First-principles data

Compound & Space group & Case & Method & Remark & Square-wire resistivity at 295 K and 5 nm linewidth [μΩ·cm] & Square-wire resistivity at 295 K and 10 nm linewidth [μΩ·cm] & Square-wire resistivity at 295 K and 20 nm linewidth [μΩ·cm] \\
\hline
Ni$_{5}$Al$_{3}$ & Cmmm & (010) top surface, current in that plane and perpendicular to [001], single crystal with fully diffuse surfaces, with the a axis shorter than b & r2SCAN + a Boltzmann size-effect model & not checked against measurements; its bulk resistivity comes from a calculation that missed its lab check & 33.6 & 22.1 & 16.2 \\
hexagonal WC & P$\bar{6}$m2 & (10-11) top surface, current in that plane and perpendicular to [-12-10], single crystal with fully diffuse surfaces & r2SCAN + a Boltzmann size-effect model & not checked against measurements; its bulk resistivity comes from a calculation that missed its lab check & 77.4 & 45.2 & 28.7 \\